Calculated properties

r²SCAN on HSE06 geometries run on baddeleyite-type HfO₂, pair made of an interstitial copper atom and barium substituting for hafnium (Cuᵢ–Ba_Hf), Q = +1, S = 1, ~C1 finished: N↑ − N↓ summed over all Ba atoms = 0.03 electrons, N↑ − N↓ summed over all Cu atoms = 0.56 electrons, N↑ − N↓ summed over all Hf atoms = -0.03 electrons, N↑ − N↓ summed over all O atoms = 1.45 electrons